Simulation summary

IrCp adsorbed on Ir(111) | rev-vdW-DF2 | shortest bond from adsorbate Ir to surface Ir 2.53 Å | longest Ir–C bond in the adsorbed species 2.24 Å | d_max(C-C) within the adsorbate 1.44 Å